First-principles data

According to DD-PBE0 on HSE06 geometries, Ru on Zr's site in monoclinic ZrO2 [P21/c] (charge -3, spin 1/2, about C1 symmetry, nucleus: Zr with 7 O at 1.98 to 2.30 Å, 3.65 Å from the atom with the most spin) (remark: not checked against measurements; this charge is never the stable one; the sign means little, as η is near 1) has a quadrupole coupling eQVzz/h of ⁹¹Zr of -35.0 MHz. According to HSE06, a Sc_Hf center in ordered Hf₀.₅Zr₀.₅O₂ [Pc] (polar orthorhombic phase, Hf and Zr in alternate (001) planes, charge +1, spin 1, about C1 symmetry, nucleus: Zr with 7 O at 2.10 to 2.24 Å, 2.16 Å from the atom with the most spin) (remark: a lower, rearranged state exists) has a quadrupole coupling eQVzz/h of ⁹¹Zr of 16.7 MHz, a field-gradient asymmetry η of 0.20, a net spin on the atom (in its Voronoi cell) of -0.014 electrons, a net s spin on the atom (in its PAW sphere) of -0.003 electrons, a net p spin on the atom (in its PAW sphere) of -0.001 electrons and a net d spin on the atom (in its PAW sphere) of -0.010 electrons.